DFT results

alpha-Al2O3 (space group R-3c), interstitial Ni, neutral, 1e20 defects/cm³ | HSE06 (partly with r²SCAN force constants) + T-matrix and Boltzmann transport (remark: the same calculation in r2SCAN missed its lab check) | average phonon-defect scattering rate at 2 THz due to force-constant changes only: 3.6 ns⁻¹ | average phonon-defect scattering rate at 3 THz due to force-constant changes only: 36 ns⁻¹ | average phonon-defect scattering rate at 4 THz due to force-constant changes only: 200 ns⁻¹ | average phonon-defect scattering rate at 6 THz due to force-constant changes only: 160 ns⁻¹ | average phonon-defect scattering rate at 8 THz due to force-constant changes only: 150 ns⁻¹ | average phonon-defect scattering rate at 12 THz due to force-constant changes only: 170 ns⁻¹
monoclinic Ga2O3, point defect Mn_Ga, Ga octahedral site, q=+1, 3 unpaired spins, no phonon scattering by free carriers, 1E20 cm-3 | HSE06 (partly with r²SCAN force constants) + T-matrix and Boltzmann transport (remark: the same calculation in r2SCAN missed its lab check on dopants that give free carriers; the defect's scattering is probably a little low; leaves out scattering by the defect's spin or reorientation; the longest shear waves are probably too slow) | average phonon-defect scattering rate at 1 THz due to force-constant changes only: 0.053 ns⁻¹
c-BP, point defect Ti_i, charge state +1, 3 unpaired electrons, free-carrier scattering neglected, defect concentration 1 × 10²⁰ cm⁻³ | PBEsol (partly with r²SCAN force constants) + T-matrix and Boltzmann transport (remark: the same calculation in r2SCAN missed its lab check on dopants that give free carriers; leaves out scattering by the defect's spin or reorientation) | average phonon-defect scattering rate at 1.5 THz due to force-constant changes only: 0.039 ns⁻¹ | average phonon-defect scattering rate at 2 THz due to force-constant changes only: 0.13 ns⁻¹ | average phonon-defect scattering rate at 3 THz due to force-constant changes only: 0.69 ns⁻¹ | average phonon-defect scattering rate at 4 THz due to force-constant changes only: 2.4 ns⁻¹ | average phonon-defect scattering rate at 6 THz due to force-constant changes only: 26 ns⁻¹ | average phonon-defect scattering rate at 8 THz due to force-constant changes only: 130 ns⁻¹
GaN (gallium nitride), point defect P_i, charge 0, 1 unpaired e⁻, defect conc. 1E20/cm³ | HSE06 (partly with r²SCAN force constants) + T-matrix and Boltzmann transport (remark: the same calculation in r2SCAN missed its lab check; leaves out scattering by the defect's spin or reorientation; from a small supercell, whose images affect the defect strongly) | average phonon-defect scattering rate at 1 THz due to force-constant changes only: 0.17 ns⁻¹ | average phonon-defect scattering rate at 1.5 THz due to force-constant changes only: 0.96 ns⁻¹ | average phonon-defect scattering rate at 2 THz due to force-constant changes only: 3.7 ns⁻¹ | average phonon-defect scattering rate at 3 THz due to force-constant changes only: 36 ns⁻¹ | average phonon-defect scattering rate at 4 THz due to force-constant changes only: 130 ns⁻¹ | average phonon-defect scattering rate at 6 THz due to force-constant changes only: 83 ns⁻¹
4H-SiC, point defect W_Si, 4H, Si(k) site, charge state +1, 1 unpaired electron, free-carrier scattering neglected, defect concentration 1×10²⁰ cm⁻³ | r²SCAN + T-matrix and Boltzmann transport (remark: this method missed its lab check on dopants that give free carriers; the defect's scattering is probably a little low; leaves out scattering by the defect's spin or reorientation; rough, as its electronic state depends on the k-points) | average phonon-defect scattering rate at 2 THz due to force-constant changes only: 0.33 ns⁻¹ | average phonon-defect scattering rate at 3 THz due to force-constant changes only: 1.8 ns⁻¹ | average phonon-defect scattering rate at 4 THz due to force-constant changes only: 6.5 ns⁻¹ | average phonon-defect scattering rate at 6 THz due to force-constant changes only: 85 ns⁻¹ | average phonon-defect scattering rate at 8 THz due to force-constant changes only: 120 ns⁻¹ | average phonon-defect scattering rate at 12 THz due to force-constant changes only: 54 ns⁻¹